Computed values

the gas-phase dissociation In(O)H⁻ → InH + O⁻ by ωB97M-V//ωB97X-D3(BJ) (remark: not checked against measurements) -> fragmentation energy at 0 K 2.72 eV
single Cu adatom on Co(0001) with Ag in a quarter of its top layer by RPBE (remark: not checked against measurements; the added element's arrangement is assumed) -> surface migration energy by the hopping mechanism, easiest direction 0.394 eV